{"formula": "gaseous TaCl3(OiPr)2⁻", "case": "doublet, anion of: trichlorodiisopropoxotantalum", "xc": "ωB97X-D3(BJ)", "minimum Ta–Cl distance between central atom and ligand [Å]": 2.376, "longest Ta–Cl distance from the central atom to a ligand [Å]": 2.476, "central atom–ligand distance d(Ta–O) [Å]": 1.906, "Cl-Ta-Cl bond angle (min.) [deg]": 91, "max. bond angle Cl-Ta-Cl [deg]": 175, "smallest Cl–Ta–O bond angle [deg]": 87}